Calculations on intermetallic La₃NiIr [C2/m] with r2SCAN yield an imaginary part of the interband dielectric function at 3 eV of 12 and an imaginary part of the interband dielectric function at 5 eV of 6.1.
Calculations on intermetallic La₃ScZn₄ [P4/mmm] with r2SCAN yield an imaginary part of the interband dielectric function at 0.5 eV of 73, an imaginary part of the interband dielectric function at 0.75 eV of 50, an imaginary part of the interband dielectric function at 1 eV of 40, an imaginary part of the interband dielectric function at 1.25 eV of 36, an imaginary part of the interband dielectric function at 1.5 eV of 29 and an imaginary part of the interband dielectric function at 2 eV of 19.
With r2SCAN+rVV10, we obtain for the barium silver telluride BaAgTe₂ [P4/nmm] an imaginary part of the interband dielectric function at 3 eV of 6.7 and an imaginary part of the interband dielectric function at 5 eV of 8.7.
Calculations on intermetallic ZrRh₂Al₅ [I4/mmm] with r2SCAN yield an imaginary part of the interband dielectric function at 0.5 eV of 26, an imaginary part of the interband dielectric function at 0.75 eV of 17, an imaginary part of the interband dielectric function at 1 eV of 22, an imaginary part of the interband dielectric function at 1.25 eV of 30, an imaginary part of the interband dielectric function at 1.5 eV of 24 and an imaginary part of the interband dielectric function at 2 eV of 21.